{"formula": "otherwise clean InN(10-10) surface", "case": "reaction NH2* → NH* + H* (decomposition of an adsorbed fragment; the group's H moves to a surface N atom that is three or more bonds from its site, and its N atom bonds to a surface In atom that is two bonds from its site) at two bonded surface atoms (In-NH2 and N-H), A = 1.61 nm² per surface cell", "xc": "transition-state theory on RPBE//r²SCAN+rVV10", "remark": "r2SCAN+rVV10 missed its lab check on barriers; the surface rearranged as it relaxed", "log10(k/s⁻¹) at 400 °C": 2.8, "log10(k/s⁻¹) at 550 °C": 4.6, "log10(k/s⁻¹) at 700 °C": 5.9}
{"formula": "indium phosphide", "case": "Ir dopant on an In site (IrIn), most favourable atomic arrangement for each defect charge", "xc": "DD-r²SCAN", "remark": "the spin is unsure", "relaxation volume ΔV_rel of the 0 charge state [Å³]": -16.2, "lowest (most negative or least positive) strain derivative of the formation energy among defect orientations, (001) biaxial tension, q = 0 [meV/%]": -5, "(dE_f/dε_∥)_max over orientations, (001) biaxial strain, tension positive, q = 0 [meV/%]": 100, "strain sensitivity of the defect formation energy under [110] uniaxial tensile stress, signed minimum over orientations (q = 0) [meV/%]": -2, "strain derivative of the defect formation energy for uniaxial stress along [110] (tensile strain positive), charge state 0, maximum over defect orientations [meV/%]": 50}
{"formula": "Si2Cl6 adsorbed on Si-terminated Mo3Si(110) precovered with 3.0 CO per nm²", "case": "1.35 nm² cell", "xc": "rev-vdW-DF2", "maximum Cl-Si bond length within the adsorbate [Å]": 2.07, "length of the Si–Si bond in the adsorbed state [Å]": 2.35}
{"formula": "protolytic cleavage of a ligand from RuCl4 by (CH3)3CNH2 yielding Ru((CH3)3CNH)Cl3 and HCl in the gas phase", "xc": "ωB97X-D3(BJ)", "reacting H-N bond distance in reactant 2 [Å]": 1.02, "Mayer bond order of the reacting H-N bond in the second reactant": 0.99}
{"formula": "O vacancy near the o-Hf0.5Zr0.5O2(100)/a-SiO2 interface", "case": "1.8 Å into the orthorhombic Hf0.5Zr0.5O2 from interface 1, total charge +2, reaction: H in the O vacancy + H on a nearby anion → the vacancy + H2", "xc": "HISS", "remark": "one path at one site in one model; the vacancy has moved by the end; may include a change elsewhere in the stack; not checked against measurements", "E_a,rev [eV]": 3.50}
{"formula": "complexation equilibrium [Y(H3SiO4)(H2O)7]²⁺ + H3SiO4⁻ ⇌ [Y(H3SiO4)2(H2O)6]⁺ + H2O in water", "case": "ligand, in any protonation state: silicate", "xc": "r²SCAN-D4/SMD//B3LYP-D4 with no outer waters", "remark": "the same calculation in ωB97M-V/SMD missed its lab check; the method's mean absolute error on like measurements is 10.1 log units", "log K for binding at 25 °C": 10.4}
{"formula": "a-In–Ga–Zn–O with cation ratio In:Ga:Zn = 4:2:3", "case": "O atom (neighbours Ga at 1.91 Å (which has 4 O), Zn at 2.00 Å (3 O), In at 2.13 Å (5 O); 2.35 Å from the defect) at an O vacancy with one H 3.7 Å away (charge -1; as H on metal; the missing O was bonded to 1 In, 1 Ga and 2 Zn; the metals nearest to the vacant site are Zn at 1.6 Å, In at 2.0 Å, In at 2.2 Å, Zn at 2.3 Å and Ga at 3.0 Å)", "xc": "r²SCAN", "remark": "such values missed their lab check; a learned potential made the glass; it may ionize in a larger cell; metals trap two of the electrons, and in HSE06 such forms are almost never as stable as charge +1", "electric quadrupole coupling constant C_Q of the O-17 nucleus [MHz]": 4.97, "η (EFG)": 0.66}
{"formula": "zinc blende ZnO with Mn on 8.33% of the cation sites", "case": "stress-free, one quasi-random Zn44Mn4O48 cell", "xc": "LDA", "remark": "not checked against measurements; a structure has almost no gap, so the k-mesh may be too coarse", "relative energy with respect to the wurtzite phase [meV per formula unit]": 9.4}